Simulation summary

According to HISS, an O vacancy with added H near the interface of SiO2 on the polar faces of 4H-SiC (3.1 Å into the amorphous SiO2 from interface 1, the Si face, (0001), of 4H-SiC against SiO2) (remark: one site in one model; shallow levels aren't counted; the passivant doesn't stay bonded at the defect; its rebonding leaves an atom further out short of a bond) has a stable charge with the Fermi level at the VBM of 4H-SiC of 3 e and a stable charge with the Fermi level at the CBM of 4H-SiC of -1 e.